formula & space group & functional & remark & energy of mixing from Mg5HgO6 and Zn5HgO6 in the C2/m structure [meV/atom] \\
\hline
Mg$_{2}$Zn$_{3}$HgO$_{6}$ & C2, no. 5 & DFT (LDA) & doubtful: the cell and its end members may not have kept one structure & -7.786 \\